Relaxed structures from a DFT study of N2H4 adsorbed on fluorinated bixbyite In2O3(111), with 3.4 bridging F per nm²

They can include metastable forms and reference structures, such as a clean host or a free molecule. Learned potentials proposed many of the starting structures, and made any amorphous part.

A slab (F12H4In48N2O66), relaxed in r2SCAN+rVV10 with the first 43 atoms held:
132
Lattice="14.3236 0 0 -7.1618 12.4046 0 0 0 26" pbc="T T F"
F 4.151 0.143 5.001
F 12.12 3.526 5
F 5.206 8.733 5
F -0.077 6.39 5.285
F 1.662 9.144 5.285
F -1.592 9.274 5.285
O 3.451 6.006 5.653
O -3.689 6.41 5.653
O 0.231 12.391 5.653
O 8.844 3.03 5.839
O 5.36 3.228 5.839
O 7.274 6.145 5.839
O 10.521 0.148 5.889
O 2.026 3.216 5.889
O 8.93 9.039 5.889
In -1.907 5.341 6.19
In 3.485 8.084 6.189
In -1.586 11.382 6.19
In 3.672 1.929 6.34
In 7.034 1.99 6.258
In 10.812 2.217 6.339
In 9.079 5.097 6.258
In 5.365 5.315 6.258
In 6.994 8.256 6.339
In -0.003 8.269 6.433
In 1.715 5.209 6.535
In -3.512 8.311 6.535
In 1.789 11.287 6.535
In 0.351 2.24 6.654
In -5.401 10.977 6.654
In 5.042 11.591 6.654
O 1.878 0.639 6.799
O 12.827 1.309 6.797
O 6.772 10.455 6.797
O -0.246 4.362 7.107
O 3.502 10.012 7.106
O -3.265 10.432 7.107
O 5.278 0.785 7.202
O 11.001 4.179 7.202
O 5.2 7.438 7.201
O -1.668 7.31 7.318
O 1.661 7.307 7.317
O -0.001 10.191 7.318
O 7.309 2.257 8.325
O 5.444 4.951 8.332
O 8.709 5.211 8.324
O 10.553 1.843 8.532
O 3.478 2.341 8.536
O 7.443 8.219 8.535
O 1.935 4.873 8.705
O -3.909 8.295 8.713
O 1.968 11.642 8.706
O 0.293 2.018 8.833
O -5.555 11.13 8.838
O 5.259 11.65 8.833
In 2.058 0.863 9.145
In 6.879 10.186 9.147
In 5.42 1.293 9.205
In 12.538 1.351 9.153
In 10.491 4.042 9.201
In 5.56 7.067 9.208
In 0 4.136 9.305
In -3.567 10.327 9.337
In 3.568 10.338 9.309
In 7.156 4.139 9.368
In 8.754 1.206 9.453
In 3.82 4.217 9.465
In 1.779 6.923 9.468
In 8.897 6.984 9.458
In -2.063 7.407 9.484
In 0.261 10.492 9.481
O -0.294 6.244 9.771
O 1.889 9.025 9.79
O -1.603 9.54 9.835
O -1.927 3.393 9.932
O 5.177 9.042 9.927
O -3.264 12.374 9.919
O 6.887 0.064 10.111
O 10.827 5.92 10.102
O 3.755 6.429 10.128
O 5.593 3.046 10.382
O 8.882 3.332 10.376
O 6.997 6.04 10.38
O 1.664 0.969 11.296
O 12.655 0.957 11.298
O 7.159 10.485 11.29
O 9.137 0.86 11.454
O 0.255 3.93 11.51
O 3.327 4.086 11.466
O 9.039 7.491 11.462
O 3.626 10.666 11.514
O -3.872 10.227 11.565
O 1.471 6.977 11.833
O -1.912 7.582 11.775
O 0.388 10.238 11.827
In -0.369 6.025 11.948
In 2.104 9.093 11.971
In -1.702 3.051 12.099
In 5.352 9.402 12.092
In -1.735 9.685 12.079
In -3.657 12.379 12.074
In -0.001 0.001 12.166
In 7.347 0.042 12.305
In 3.494 6.055 12.32
In 10.639 6.307 12.276
In 10.843 0.186 12.444
In 1.895 2.934 12.445
In 8.724 9.312 12.425
In 8.968 2.962 12.455
In 5.239 3.173 12.463
In 7.277 6.289 12.459
O -1.763 11.733 12.709
O -2.022 5.038 12.765
O 3.781 8.133 12.751
O 7.063 2.143 12.878
O 8.959 5.057 12.869
O 5.459 5.246 12.876
O 3.657 1.861 13.023
O 10.895 2.259 13.012
O 6.911 8.31 12.995
F 0.054 1.89 13.328
F -5.594 11.406 13.347
F 5.498 11.513 13.327
F 2.172 4.762 13.645
F 1.967 11.948 13.643
F -4.258 8.102 13.727
N -1.79 9.167 14.316
H -2.733 8.766 14.393
H -1.125 8.438 14.552
H -1.764 11.115 14.654
N -1.556 10.281 15.201
H -2.208 10.227 15.977
